Computed values

Compound  Space group  Method  Result
Ca2PdRuO6  C2/m  r2SCAN  site-averaged Pd spin moment (incl. induced contributions) 0.24 μB; site-averaged Ru spin moment (incl. induced contributions) 2.24 μB
Rb3FeS3  Cmce  r2SCAN  site-averaged Fe spin moment (incl. induced contributions) 4.72 μB
VCrIn$_2$O$_6$  R3, No. 146  r²SCAN+U  site-averaged Cr spin moment (incl. induced contributions) 3 μB; site-averaged V spin moment (incl. induced contributions) 2 μB
CdMnO3  R-3  r²SCAN+U  site-averaged Mn spin moment (incl. induced contributions) 3 μB
FeZr$_2$Ge  P2$_1$/m, No. 11  r2SCAN  site-averaged Fe spin moment (incl. induced contributions) 1.39 μB
CuSr$_2$O$_2$I$_2$  I4/mmm, No. 139  r2SCAN  site-averaged Cu spin moment (incl. induced contributions) 0.64 μB
CaMnOS  Pnma  r2SCAN  site-averaged Mn spin moment (incl. induced contributions) 5 μB
VLuO$_3$  Pnma, No. 62  r²SCAN+U  site-averaged V spin moment (incl. induced contributions) 2 μB
AlMnBa$_2$S$_5$  Cmc2$_1$, No. 36  r²SCAN+rVV10  site-averaged Mn spin moment (incl. induced contributions) 4 μB
VCrI$_6$  C2/c, No. 15  r²SCAN+U+rVV10  site-averaged Cr spin moment (incl. induced contributions) 3 μB; site-averaged V spin moment (incl. induced contributions) 2 μB
MnGeF$_6$  P2$_1$/c, No. 14  r²SCAN+U  site-averaged Mn spin moment (incl. induced contributions) 5 μB
C$_6$H$_{18}$Mn$_2$O$_{16}$  P-1, No. 2  r²SCAN+U+rVV10  site-averaged Mn spin moment (incl. induced contributions) 5 μB
Ga$_2$MnCl$_8$  Pc, No. 7  r²SCAN+U+rVV10  site-averaged Mn spin moment (incl. induced contributions) 5 μB
CdI2-type titanium dichloride  -  r²SCAN+U+rVV10  site-averaged Ti spin moment (incl. induced contributions) 2 μB
RuGaSbO$_6$  P4$_2$nm, No. 102  r2SCAN  site-averaged Ru spin moment (incl. induced contributions) 2 μB
Na4FeU3N8  C2/m  r2SCAN  site-averaged Fe spin moment (incl. induced contributions) 4 μB
PtPd$_2$  I4/mmm, No. 139  r2SCAN  site-averaged Pd spin moment (incl. induced contributions) 0.36 μB; site-averaged Pt spin moment (incl. induced contributions) 0.32 μB
InMgF$_6$  Fm-3m, No. 225  r2SCAN  site-averaged F spin moment (incl. induced contributions) 0.17 μB
KMnCr2O8  P-1  r²SCAN+U  site-averaged Mn spin moment (incl. induced contributions) 4 μB
TlNiGaO4  Imma  r²SCAN+U  site-averaged Ni spin moment (incl. induced contributions) 2 μB
Ga4NbO8  C2/m  r2SCAN  site-averaged Nb spin moment (incl. induced contributions) 0.40 μB
Ba2SnRuO6  Fm-3m  r2SCAN  site-averaged Ru spin moment (incl. induced contributions) 1.99 μB
RuYCa$_2$O$_6$  Pc, No. 7  r2SCAN  site-averaged Ru spin moment (incl. induced contributions) 3 μB
strontium nickel tungstate  C2/m, No. 12  r²SCAN+U  site-averaged Ni spin moment (incl. induced contributions) 2 μB